Relaxed structures from a DFT study of Sc on Hf's site next to a vacancy of O in HfZrO4 (Pc)

They can include metastable forms and reference structures, such as a clean host or a free molecule. Learned potentials proposed many of the starting structures, and made any amorphous part.

A periodic cell (Hf23O95ScZr24, net moment 1 μB), relaxed in HSE06:
143
Lattice="-5.2731 -10.1022 5.0861 -5.25 5.0511 -10.1482 5.2808 -5.0511 -10.1641" pbc="T T T"
Zr -0.136 -1.184 -17.762
O -1.412 -4.884 -16.49
O -1.394 0.178 -16.48
O -0.708 -2.205 -15.955
Sc -5.008 -9.029 -15.154
Hf -2.455 -6.252 -15.231
Hf 0.196 -3.876 -15.222
Hf -2.434 -1.182 -15.22
O -3.817 -5.232 -13.964
O -1.18 -4.873 -13.962
O -3.807 -0.176 -13.957
O -1.174 0.173 -13.957
O -4.527 -7.919 -13.389
O -1.906 -7.238 -13.434
O -4.544 -2.87 -13.43
O 0.733 -2.865 -13.422
O -1.911 -2.185 -13.417
Zr -2.786 -8.911 -12.681
Zr -5.401 -6.255 -12.692
Zr -0.135 -6.228 -12.694
Zr -2.772 -3.873 -12.685
Zr 2.522 -3.865 -12.691
Zr -0.14 -1.188 -12.686
Zr -2.774 1.187 -12.677
O -4.038 -10.287 -11.392
O -1.403 -9.919 -11.415
O -4.032 -5.238 -11.414
O 1.239 -5.213 -11.421
O -1.398 -4.866 -11.416
O 3.88 -4.862 -11.43
O -4.037 -0.189 -11.408
O -1.411 0.177 -11.409
O -3.335 -7.912 -10.858
O -5.977 -7.251 -10.878
O -0.707 -7.236 -10.888
O -3.338 -2.86 -10.88
O 1.999 -2.845 -10.881
O -5.976 -2.203 -10.882
O -0.689 -2.196 -10.875
O -3.33 2.172 -10.859
Hf 0.198 -8.904 -10.172
Hf 2.844 -6.208 -10.158
Hf 0.199 -3.878 -10.15
Hf -2.448 -11.274 -10.147
Hf -5.075 -8.921 -10.134
Hf -2.443 -6.227 -10.149
Hf -5.078 -3.882 -10.146
Hf -2.445 -1.182 -10.146
Hf -5.073 1.176 -10.138
O -3.81 -10.279 -8.86
O -1.185 -9.895 -8.896
O -3.816 -5.228 -8.882
O 1.446 -5.229 -8.89
O -6.449 -4.881 -8.881
O -1.175 -4.873 -8.89
O 4.065 -4.9 -8.871
O -3.818 -0.186 -8.878
O -6.45 0.168 -8.877
O -1.189 0.169 -8.879
O 0.714 -7.922 -8.357
O 3.347 -7.25 -8.357
O 0.738 -2.85 -8.371
O -1.894 -12.271 -8.327
O -4.544 -7.923 -8.329
O -7.18 -7.238 -8.341
O -1.924 -7.232 -8.343
O -4.552 -2.873 -8.345
O -7.189 -2.188 -8.345
O -1.916 -2.193 -8.348
O -4.557 2.173 -8.333
Zr -0.115 -11.248 -7.691
Zr -2.778 -8.918 -7.591
Zr 2.491 -8.911 -7.607
Zr -5.416 -6.229 -7.608
Zr -0.147 -6.243 -7.613
Zr -8.074 -3.861 -7.573
Zr -2.781 -3.87 -7.603
Zr 2.503 -3.882 -7.623
Zr -5.421 -1.194 -7.599
Zr -0.159 -1.194 -7.598
Zr -2.788 1.186 -7.604
O -4.07 -10.271 -6.313
O 1.192 -10.283 -6.347
O -1.419 -10.065 -6.34
O -9.254 -5.285 -6.326
O -4.037 -5.244 -6.332
O 1.224 -5.239 -6.34
O -6.664 -4.855 -6.327
O -1.406 -4.882 -6.338
O -4.055 -0.184 -6.328
O -1.417 0.176 -6.334
O -3.341 -7.928 -5.782
O 1.911 -7.911 -5.804
O -0.738 -7.291 -5.83
O -5.984 -7.239 -5.804
O -3.357 -2.857 -5.805
O 1.917 -2.853 -5.82
O -8.709 -2.812 -5.832
O -6.006 -2.211 -5.799
O -0.724 -2.205 -5.81
O -3.347 2.195 -5.789
Hf -5.112 -8.907 -5.058
Hf 0.18 -8.937 -5.066
Hf -7.722 -6.224 -5.068
Hf -2.452 -6.229 -5.069
Hf -5.086 -3.881 -5.066
Hf 0.191 -3.872 -5.071
Hf -2.456 -1.181 -5.063
Hf -2.541 -11.236 -5.017
O -3.846 -10.262 -3.783
O -1.214 -9.919 -3.811
O -9.087 -5.253 -3.773
O -3.823 -5.224 -3.806
O -6.462 -4.878 -3.8
O -1.187 -4.881 -3.813
O -3.824 -0.178 -3.801
O -1.194 0.177 -3.811
O -1.905 -12.301 -3.316
O -4.562 -7.91 -3.262
O -7.187 -7.245 -3.259
O -1.925 -7.228 -3.268
O -4.559 -2.865 -3.268
O 0.711 -2.863 -3.272
O -1.92 -2.184 -3.273
Zr -2.786 -8.896 -2.51
Zr -5.427 -6.23 -2.519
Zr -0.149 -6.234 -2.532
Zr -2.783 -3.859 -2.529
Zr -0.142 -1.167 -2.516
O -4.054 -10.284 -1.253
O -1.421 -9.924 -1.26
O -4.047 -5.226 -1.258
O -1.413 -4.869 -1.261
O -3.361 -7.901 -0.726
O -5.991 -7.238 -0.707
O -3.353 -2.842 -0.73
O -0.717 -2.195 -0.722
Hf -2.46 -11.277 0.011
Hf -5.097 -8.928 0.009
Hf -2.447 -6.23 0.005
O -3.837 -10.268 1.273
O -3.83 -5.224 1.266
O -4.579 -7.918 1.796

A periodic cell (Hf23O95ScZr24, charge -1), relaxed in HSE06:
143
Lattice="-5.2731 -10.1022 5.0861 -5.25 5.0511 -10.1482 5.2808 -5.0511 -10.1641" pbc="T T T"
Zr -0.133 -1.168 -17.783
O -1.402 -4.879 -16.488
O -1.392 0.179 -16.485
O -0.7 -2.198 -15.952
Hf -2.451 -6.245 -15.233
Hf 0.205 -3.87 -15.214
Hf -2.431 -1.183 -15.223
O -3.81 -5.224 -13.964
O -1.174 -4.872 -13.957
O -3.807 -0.179 -13.955
O -1.176 0.176 -13.96
O -4.53 -7.924 -13.377
O -1.908 -7.236 -13.432
O -4.543 -2.871 -13.422
O 0.729 -2.865 -13.411
O -1.912 -2.184 -13.418
Zr -2.793 -8.918 -12.695
Zr -5.406 -6.254 -12.714
Zr -0.132 -6.23 -12.687
Zr -2.772 -3.873 -12.683
Zr 2.539 -3.847 -12.656
Zr -0.137 -1.185 -12.689
Zr -2.774 1.186 -12.679
O -4.037 -10.285 -11.403
O -1.399 -9.917 -11.42
O -4.033 -5.242 -11.419
O 1.225 -5.22 -11.411
O -1.403 -4.87 -11.412
O 3.856 -4.909 -11.431
O -4.034 -0.191 -11.407
O -1.405 0.176 -11.412
O -3.331 -7.92 -10.854
O -5.971 -7.247 -10.874
O -0.703 -7.242 -10.878
O -3.337 -2.863 -10.876
O 1.962 -2.859 -10.857
O -5.969 -2.202 -10.876
O -0.696 -2.197 -10.876
O -3.333 2.177 -10.864
Hf -2.44 -11.267 -10.156
Hf 0.195 -8.928 -10.151
Hf 2.833 -6.222 -10.151
Hf -5.076 -8.921 -10.143
Hf -2.443 -6.236 -10.149
Hf -5.078 -3.888 -10.15
Hf 0.187 -3.881 -10.146
Hf -2.442 -1.181 -10.146
Hf -5.072 1.172 -10.136
O -3.818 -10.282 -8.877
O -1.191 -9.91 -8.887
O -3.816 -5.23 -8.883
O 1.434 -5.237 -8.886
O -6.445 -4.885 -8.879
O -1.186 -4.874 -8.884
O 4.05 -4.883 -8.879
O -3.81 -0.184 -8.874
O -6.436 0.165 -8.873
O -1.185 0.173 -8.884
O -1.919 -12.268 -8.355
O 0.712 -7.918 -8.35
O 3.35 -7.248 -8.354
O -4.552 -7.922 -8.336
O -7.183 -7.238 -8.338
O -1.923 -7.23 -8.338
O -4.55 -2.873 -8.345
O 0.717 -2.871 -8.349
O -7.184 -2.19 -8.342
O -1.916 -2.19 -8.35
O -4.554 2.176 -8.336
Zr -0.162 -11.31 -7.599
Zr -2.777 -8.927 -7.606
Zr 2.489 -8.922 -7.61
Zr -5.416 -6.237 -7.601
Zr -0.148 -6.242 -7.608
Zr -8.075 -3.864 -7.577
Zr -2.781 -3.868 -7.605
Zr 2.495 -3.883 -7.621
Zr -5.414 -1.193 -7.596
Zr -0.147 -1.189 -7.609
Zr -2.783 1.191 -7.602
O -4.051 -10.28 -6.331
O 1.209 -10.273 -6.345
O -1.422 -9.972 -6.339
O -9.272 -5.266 -6.333
O -4.039 -5.236 -6.334
O 1.224 -5.236 -6.338
O -6.668 -4.858 -6.328
O -1.409 -4.875 -6.334
O -4.049 -0.18 -6.324
O -1.411 0.177 -6.336
O -3.346 -7.913 -5.794
O 1.913 -7.906 -5.803
O -0.724 -7.266 -5.808
O -5.985 -7.243 -5.799
O -3.353 -2.851 -5.805
O 1.921 -2.861 -5.801
O -8.671 -2.812 -5.837
O -5.992 -2.204 -5.795
O -0.716 -2.199 -5.806
O -3.345 2.197 -5.793
Hf -2.457 -11.281 -5.053
Hf -5.09 -8.921 -5.066
Hf 0.18 -8.942 -5.074
Hf -7.736 -6.213 -5.069
Hf -2.449 -6.232 -5.068
Hf -5.084 -3.877 -5.067
Hf 0.189 -3.869 -5.068
Hf -2.451 -1.174 -5.057
Sc 0.185 -13.985 -5.048
O -3.837 -10.273 -3.797
O -1.213 -9.901 -3.803
O -9.092 -5.25 -3.778
O -3.823 -5.222 -3.807
O -6.462 -4.876 -3.806
O -1.186 -4.88 -3.808
O -3.811 -0.172 -3.791
O -1.182 0.177 -3.807
O -1.938 -12.281 -3.265
O -4.558 -7.911 -3.271
O -7.192 -7.239 -3.26
O -1.929 -7.227 -3.264
O -4.558 -2.864 -3.27
O 0.708 -2.87 -3.264
O -1.92 -2.193 -3.276
Zr -2.788 -8.917 -2.528
Zr -5.427 -6.234 -2.528
Zr -0.153 -6.241 -2.53
Zr -2.784 -3.862 -2.524
Zr -0.142 -1.168 -2.508
O -4.048 -10.289 -1.258
O -1.418 -9.92 -1.259
O -4.052 -5.235 -1.26
O -1.417 -4.875 -1.257
O -3.358 -7.906 -0.726
O -5.993 -7.247 -0.726
O -3.358 -2.851 -0.731
O -0.721 -2.211 -0.718
Hf -2.453 -11.279 0.006
Hf -5.091 -8.928 0.007
Hf -2.455 -6.233 0.012
O -3.831 -10.277 1.266
O -3.807 -5.208 1.261
O -4.58 -7.927 1.792

A periodic cell (Hf23O95ScZr24, net moment 1 μB), relaxed in HSE06:
143
Lattice="-5.2731 -10.1022 5.0861 -5.25 5.0511 -10.1482 5.2808 -5.0511 -10.1641" pbc="T T T"
Zr -0.133 -1.14 -17.828
O -1.379 0.195 -16.551
O -1.394 -4.863 -16.492
O -0.693 -2.18 -15.977
Hf -2.421 -1.175 -15.254
Hf -2.425 -6.218 -15.22
Hf 0.186 -3.866 -15.249
Sc -4.967 -8.825 -15.118
O -3.801 -5.22 -13.953
O -1.167 -4.863 -13.958
O -3.803 -0.186 -13.967
O -1.182 0.181 -13.984
O -1.886 -7.23 -13.423
O -4.541 -2.871 -13.41
O 0.721 -2.876 -13.418
O -1.904 -2.179 -13.437
O -4.5 -7.89 -13.329
Zr -2.758 -8.911 -12.665
Zr -5.397 -6.222 -12.66
Zr -0.133 -6.239 -12.69
Zr -2.763 -3.858 -12.682
Zr 2.46 -3.84 -12.717
Zr -0.146 -1.174 -12.692
Zr -2.769 1.172 -12.692
O -4.033 -10.286 -11.412
O -1.388 -9.924 -11.407
O 1.278 -5.252 -11.416
O -4.019 -5.229 -11.4
O -1.38 -4.867 -11.414
O -4.033 -0.17 -11.409
O -1.402 0.179 -11.413
O -5.963 -7.233 -10.853
O -0.694 -7.244 -10.876
O -3.337 -2.85 -10.875
O 1.936 -2.895 -10.881
O -5.973 -2.193 -10.871
O -0.705 -2.195 -10.883
O -3.38 2.23 -10.915
O -3.314 -7.923 -10.83
Hf -2.447 -11.275 -10.154
Hf -5.066 -8.92 -10.15
Hf 0.186 -3.881 -10.157
Hf 0.184 -8.948 -10.148
Hf 2.766 -6.276 -10.129
Hf -2.435 -6.226 -10.138
Hf -5.079 -3.876 -10.133
Hf -2.442 -1.179 -10.137
Hf -5.08 1.191 -10.142
O 4.046 -4.882 -9.041
O -3.828 -10.287 -8.879
O -1.193 -9.927 -8.875
O -3.82 -5.23 -8.876
O 1.412 -5.235 -8.884
O -6.45 -4.879 -8.869
O -1.194 -4.869 -8.882
O -3.82 -0.154 -8.889
O -6.451 0.184 -8.876
O -1.183 0.177 -8.863
O -1.931 -12.28 -8.371
O 0.715 -7.915 -8.357
O 0.713 -2.863 -8.363
O -4.548 2.203 -8.355
O -4.56 -7.929 -8.329
O -7.195 -7.239 -8.339
O -1.922 -7.231 -8.333
O 3.337 -7.233 -8.34
O -4.543 -2.861 -8.347
O -7.179 -2.185 -8.341
O -1.92 -2.179 -8.338
Zr 2.487 -3.866 -7.651
Zr -0.161 -11.311 -7.587
Zr -2.783 -8.924 -7.604
Zr 2.475 -8.925 -7.61
Zr -5.426 -6.244 -7.593
Zr -0.154 -6.241 -7.608
Zr -8.079 -3.857 -7.573
Zr -2.784 -3.869 -7.605
Zr -5.416 -1.186 -7.604
Zr -0.142 -1.188 -7.597
Zr -2.779 1.187 -7.587
O -4.041 -10.297 -6.33
O 1.213 -10.274 -6.337
O -1.413 -9.926 -6.325
O -9.39 -5.184 -6.327
O -4.054 -5.226 -6.332
O 1.235 -5.239 -6.349
O -6.703 -4.876 -6.319
O -1.409 -4.871 -6.335
O -4.049 -0.176 -6.34
O -1.414 0.178 -6.278
O -0.768 -12.366 -5.874
O -3.354 -7.91 -5.798
O 1.917 -7.907 -5.802
O -5.998 -7.252 -5.788
O -0.715 -7.247 -5.798
O -3.345 -2.854 -5.797
O 1.922 -2.858 -5.827
O -8.583 -2.806 -5.812
O -5.961 -2.186 -5.793
O -0.709 -2.198 -5.792
O -3.352 2.191 -5.79
Hf -2.434 -11.3 -5.071
Hf -5.081 -8.927 -5.062
Hf 0.183 -8.923 -5.066
Hf -7.746 -6.216 -5.053
Hf -2.451 -6.235 -5.067
Hf -5.092 -3.874 -5.062
Hf 0.19 -3.891 -5.089
Hf -2.454 -1.202 -5.044
O -3.822 -10.286 -3.801
O -1.188 -9.934 -3.807
O -9.069 -5.219 -3.766
O -3.824 -5.233 -3.807
O -6.452 -4.875 -3.793
O -1.187 -4.887 -3.809
O -3.828 -0.174 -3.81
O -1.189 0.206 -3.658
O -1.907 -12.289 -3.271
O -4.555 -7.923 -3.271
O -7.197 -7.241 -3.267
O -1.925 -7.239 -3.266
O -4.546 -2.867 -3.268
O 0.711 -2.89 -3.292
O -1.914 -2.206 -3.273
Zr -2.791 -8.923 -2.527
Zr -5.422 -6.247 -2.527
Zr -0.15 -6.239 -2.527
Zr -2.787 -3.884 -2.534
Zr -0.106 -1.23 -2.521
O -4.052 -10.281 -1.251
O -1.416 -9.915 -1.253
O -4.048 -5.255 -1.259
O -1.409 -4.857 -1.254
O -3.366 -7.914 -0.722
O -6 -7.259 -0.731
O -3.358 -2.9 -0.716
O -0.749 -2.129 -0.715
Hf -2.457 -11.282 0.011
Hf -5.092 -8.924 0.032
Hf -2.461 -6.235 0.014
O -3.836 -10.287 1.272
O -3.832 -5.224 1.273
O -4.554 -7.896 1.781

A periodic cell (Hf23O95ScZr24, charge -1), relaxed in HSE06:
143
Lattice="-5.2731 -10.1022 5.0861 -5.25 5.0511 -10.1482 5.2808 -5.0511 -10.1641" pbc="T T T"
Zr -0.137 -1.17 -17.715
O -1.392 -4.864 -16.49
O -0.708 -2.165 -15.93
Hf -2.45 -1.155 -15.278
Hf -2.438 -6.23 -15.22
Hf 0.195 -3.866 -15.224
O -1.217 0.181 -14.054
O -3.798 -5.213 -13.963
O -1.171 -4.874 -13.962
O -3.839 -0.182 -13.963
O -4.531 -7.896 -13.453
O -1.903 -7.237 -13.429
O -4.551 -2.866 -13.417
O 0.726 -2.863 -13.428
O -1.907 -2.182 -13.412
Zr -2.8 -8.908 -12.661
Zr -5.42 -6.259 -12.654
Zr -0.141 -6.233 -12.684
Zr -2.77 -3.852 -12.685
Zr 2.491 -3.86 -12.678
Zr -0.155 -1.152 -12.743
Zr -2.771 1.175 -12.719
O -1.393 0.193 -11.452
O -4.066 -10.264 -11.412
O -1.412 -9.919 -11.408
O -4.044 -5.219 -11.408
O 1.228 -5.226 -11.417
O -1.404 -4.865 -11.415
O 3.864 -4.871 -11.389
O -4.027 -0.178 -11.414
O -3.321 -7.866 -10.905
O -6.01 -7.273 -10.919
O -0.694 -7.238 -10.877
O -3.342 -2.85 -10.869
O 1.928 -2.86 -10.873
O -5.972 -2.191 -10.869
O -0.702 -2.183 -10.883
O -3.334 2.193 -10.876
Hf 0.182 -8.926 -10.151
Hf -2.445 -6.224 -10.15
Hf -2.432 -1.171 -10.165
Hf -2.471 -11.263 -10.145
Sc -5.023 -8.869 -10.082
Hf 2.821 -6.244 -10.144
Hf -5.078 -3.873 -10.142
Hf 0.19 -3.858 -10.146
Hf -5.068 1.182 -10.134
O -3.81 -10.285 -8.857
O -1.187 -9.926 -8.884
O -3.814 -5.223 -8.878
O 1.453 -5.237 -8.888
O -6.448 -4.88 -8.877
O -1.181 -4.868 -8.881
O -3.815 -0.19 -8.884
O -6.448 0.156 -8.881
O -1.188 0.178 -8.9
O 4.084 -4.843 -8.808
O 0.713 -7.921 -8.355
O 3.354 -7.27 -8.39
O -1.925 -2.179 -8.35
O -1.922 -12.288 -8.347
O -4.528 -7.904 -8.262
O -7.182 -7.226 -8.323
O -1.909 -7.232 -8.345
O -4.556 -2.874 -8.331
O 0.699 -2.88 -8.329
O -7.186 -2.19 -8.34
O -4.565 2.153 -8.326
Zr -0.152 -11.292 -7.612
Zr -2.787 -8.918 -7.597
Zr 2.483 -8.92 -7.617
Zr -5.409 -6.237 -7.588
Zr -0.148 -6.237 -7.614
Zr -8.047 -3.874 -7.603
Zr -2.777 -3.863 -7.606
Zr 2.522 -3.907 -7.603
Zr -5.411 -1.187 -7.6
Zr -0.145 -1.19 -7.617
Zr -2.792 1.185 -7.609
O -4.045 -10.288 -6.33
O 1.221 -10.298 -6.342
O -1.402 -9.922 -6.33
O -9.308 -5.232 -6.328
O -4.035 -5.231 -6.325
O 1.232 -5.239 -6.339
O -6.677 -4.863 -6.322
O -1.404 -4.868 -6.337
O -4.043 -0.181 -6.328
O -1.411 0.183 -6.336
O -0.721 -12.305 -5.813
O -3.331 -7.92 -5.759
O 1.913 -7.922 -5.82
O -5.972 -7.233 -5.769
O -0.71 -7.242 -5.797
O -8.619 -2.857 -5.8
O -3.346 -2.854 -5.795
O 1.938 -2.895 -5.777
O -5.981 -2.195 -5.794
O -0.713 -2.191 -5.8
O -3.36 2.203 -5.801
Hf 0.188 -13.976 -5.066
Hf -2.448 -11.281 -5.063
Hf -5.078 -8.926 -5.071
Hf 0.186 -8.933 -5.07
Hf -7.719 -6.227 -5.055
Hf -2.446 -6.228 -5.064
Hf -5.088 -3.876 -5.059
Hf 0.183 -3.876 -5.079
Hf -2.45 -1.174 -5.067
O -3.83 -10.281 -3.802
O -1.195 -9.926 -3.798
O -9.092 -5.218 -3.804
O -3.827 -5.229 -3.799
O -6.454 -4.879 -3.792
O -1.202 -4.868 -3.806
O -3.823 -0.169 -3.802
O -1.192 0.179 -3.796
O -1.934 -12.285 -3.276
O -4.567 -7.926 -3.251
O -7.204 -7.232 -3.251
O -1.93 -7.227 -3.256
O -4.555 -2.864 -3.267
O 0.703 -2.866 -3.274
O -1.928 -2.179 -3.265
Zr -2.788 -8.921 -2.527
Zr -5.429 -6.242 -2.516
Zr -0.152 -6.231 -2.534
Zr -2.789 -3.868 -2.53
Zr -0.152 -1.186 -2.529
O -4.047 -10.297 -1.255
O -4.054 -5.229 -1.255
O -1.418 -4.867 -1.258
O -1.422 -9.911 -1.249
O -3.361 -7.909 -0.721
O -5.998 -7.245 -0.71
O -3.358 -2.851 -0.728
O -0.718 -2.195 -0.726
Hf -2.442 -11.302 0.006
Hf -5.092 -8.928 0.009
Hf -2.456 -6.23 0.008
O -3.835 -10.282 1.273
O -3.834 -5.229 1.271
O -4.567 -7.921 1.808

A periodic cell (Hf23O95ScZr24, charge -2, net moment 1 μB), relaxed in HSE06:
143
Lattice="-5.2731 -10.1022 5.0861 -5.25 5.0511 -10.1482 5.2808 -5.0511 -10.1641" pbc="T T T"
Zr -0.133 -1.157 -17.79
O -1.393 -4.871 -16.488
O -1.394 0.175 -16.483
O -0.693 -2.194 -15.942
Hf -2.448 -6.231 -15.24
Hf 0.225 -3.86 -15.199
Hf -2.429 -1.188 -15.221
O -3.801 -5.205 -13.976
O -1.167 -4.862 -13.955
O -3.805 -0.177 -13.953
O -1.175 0.185 -13.96
O -1.909 -7.223 -13.434
O -4.541 -2.864 -13.421
O 0.741 -2.851 -13.395
O -1.909 -2.177 -13.414
O -4.525 -7.96 -13.336
Zr -5.422 -6.247 -12.764
Zr -2.794 -8.911 -12.701
Zr -0.118 -6.216 -12.685
Zr -2.77 -3.869 -12.682
Zr -0.128 -1.174 -12.69
Zr -2.774 1.189 -12.683
Zr 2.58 -3.791 -12.593
O -4.037 -10.283 -11.412
O -1.384 -9.908 -11.428
O -4.018 -5.242 -11.43
O 1.222 -5.213 -11.399
O -1.397 -4.863 -11.41
O 3.848 -4.946 -11.419
O -4.029 -0.189 -11.405
O -1.403 0.182 -11.412
O -5.972 -7.251 -10.862
O -0.697 -7.235 -10.875
O -3.333 -2.86 -10.874
O -5.957 -2.2 -10.869
O -0.694 -2.188 -10.87
O -3.331 2.182 -10.866
O -3.316 -7.929 -10.839
O 1.951 -2.865 -10.802
Hf -2.437 -11.254 -10.181
Hf -2.443 -6.234 -10.155
Hf -5.075 -3.9 -10.162
Hf -5.074 -8.913 -10.15
Hf 0.198 -8.933 -10.149
Hf 2.823 -6.224 -10.142
Hf 0.179 -3.879 -10.136
Hf -2.441 -1.176 -10.148
Hf -5.07 1.173 -10.136
O -3.815 -10.279 -8.89
O -1.189 -9.912 -8.884
O -3.817 -5.23 -8.887
O 1.422 -5.245 -8.877
O -6.441 -4.88 -8.878
O -1.197 -4.875 -8.879
O 4.038 -4.868 -8.876
O -3.807 -0.184 -8.871
O -6.425 0.165 -8.871
O -1.191 0.182 -8.886
O -1.919 -12.268 -8.44
O -1.92 -2.186 -8.352
O -4.549 -7.923 -8.332
O 0.713 -7.913 -8.35
O -7.183 -7.23 -8.329
O -1.925 -7.229 -8.333
O 3.353 -7.244 -8.347
O -4.55 -2.875 -8.345
O 0.691 -2.89 -8.319
O -7.179 -2.184 -8.337
O -4.555 2.178 -8.337
Zr -0.197 -11.352 -7.578
Zr -2.774 -8.936 -7.609
Zr 2.489 -8.928 -7.613
Zr -5.414 -6.238 -7.6
Zr -0.153 -6.245 -7.603
Zr -8.076 -3.865 -7.584
Zr -2.783 -3.865 -7.606
Zr 2.482 -3.888 -7.608
Zr -5.408 -1.191 -7.596
Zr -0.147 -1.185 -7.616
Zr -2.782 1.198 -7.604
O -4.043 -10.269 -6.351
O 1.225 -10.274 -6.367
O -1.399 -9.97 -6.332
O -9.269 -5.251 -6.339
O -4.039 -5.229 -6.337
O 1.22 -5.235 -6.331
O -1.412 -4.872 -6.33
O -6.667 -4.849 -6.331
O -4.045 -0.175 -6.319
O -1.411 0.181 -6.334
O -3.341 -7.909 -5.796
O 1.911 -7.906 -5.803
O -0.721 -7.265 -5.798
O -5.98 -7.239 -5.798
O 1.921 -2.866 -5.778
O -8.688 -2.792 -5.844
O -3.351 -2.84 -5.805
O -5.995 -2.199 -5.797
O -0.714 -2.192 -5.801
O -3.347 2.207 -5.81
Hf 0.18 -8.963 -5.08
Hf -5.081 -8.93 -5.075
Hf -7.74 -6.204 -5.075
Hf -2.445 -6.234 -5.062
Hf -5.08 -3.87 -5.07
Hf 0.186 -3.861 -5.064
Sc 0.17 -13.923 -5.036
Hf -2.382 -11.3 -5.021
Hf -2.449 -1.159 -5.042
O -3.857 -10.284 -3.809
O -1.263 -9.8 -3.777
O -9.095 -5.259 -3.785
O -3.825 -5.211 -3.816
O -6.463 -4.869 -3.815
O -1.185 -4.871 -3.806
O -3.798 -0.158 -3.78
O -1.16 0.177 -3.799
O -4.556 -7.907 -3.286
O -7.194 -7.231 -3.266
O -4.557 -2.856 -3.273
O 0.707 -2.87 -3.254
O -1.917 -2.194 -3.275
O -1.979 -12.263 -3.208
O -1.945 -7.191 -3.241
Zr -2.796 -8.919 -2.537
Zr -5.424 -6.23 -2.541
Zr -0.154 -6.243 -2.531
Zr -2.781 -3.861 -2.525
Zr -0.14 -1.163 -2.498
O -4.045 -10.287 -1.264
O -1.412 -9.915 -1.255
O -4.049 -5.235 -1.272
O -1.415 -4.871 -1.253
O -5.989 -7.25 -0.758
O -3.353 -7.904 -0.725
O -3.359 -2.849 -0.737
O -0.721 -2.219 -0.71
Hf -2.439 -11.28 0
Hf -5.089 -8.926 0.001
Hf -2.453 -6.234 0.01
O -3.786 -5.186 1.237
O -3.822 -10.275 1.261
O -4.56 -7.912 1.764
